First-principles data

monoclinic Rh4SrBaGe4 (C2/m) by MACE-MPA-0 (machine-learned potential) => cell volume per atom 20.9 A^3/atom